First-principles data

Task: estimate the PBEsol + Landauer transport result for the Σ21 (4-21)[11-2] symmetric tilt grain boundary in L12 Al3Sc (remark: the same calculation in r2SCAN missed its lab check on pure metals' clean boundaries).
Answer: RA 1.57 fΩ m², mean electron reflectance 47.3 % and Landauer conductance divided by cross-sectional area 0.3017 ×10¹⁵ S/m²